SrTcMnP2 [I-4m2] by r2SCAN meta-GGA -> magnetic moment 0.6 μB per atom
Rb₅As₂Br₂ [Cmce, orthorhombic] by r²SCAN+rVV10 -> magnetic moment 0.0 μB per atom
CaNi₈In₃ [R3m, rhombohedral] by r2SCAN meta-GGA -> magnetic moment 0.0 μB per atom
In₂Ti₃S₆ [P-1, triclinic] by r2SCAN meta-GGA -> magnetic moment 0.0 μB per atom
Y₂VGa₆ [P-3m1, trigonal] by r2SCAN meta-GGA -> magnetic moment 0.0 μB per atom
Mn₂FePt₅ [Cmmm, orthorhombic] by r2SCAN meta-GGA -> magnetic moment 0.6 μB per atom
MnCu14In [Amm2] by r2SCAN meta-GGA -> magnetic moment 0.0 μB per atom
Sr₃Ir₄Zn₂ [C2/m, monoclinic] by r2SCAN meta-GGA -> magnetic moment 0.0 μB per atom
Pb₂CdPuO₆ [C2/m, monoclinic] by r²SCAN+U -> magnetic moment 0.0 μB per atom
TlAgCo2Cl6 [C2/c] by r²SCAN+U+rVV10 -> magnetic moment 0.0 μB per atom
K₃Ce₂PaS₆ [C2/m, monoclinic] by r²SCAN+rVV10 -> magnetic moment 0.3 μB per atom
MgCoO₃ [Pnma, orthorhombic] by r²SCAN+U -> magnetic moment 0.2 μB per atom